DFT results

ordered TiPtS3Te0.5Se0.5 (P1) by r²SCAN+D3(BJ)-ATM => volume 20.5 Å³ per atom
orthorhombic Ti3Sn, (110) surface, film 10.0 angstroms in thickness by HSEsol => calculated band gap 0.00 eV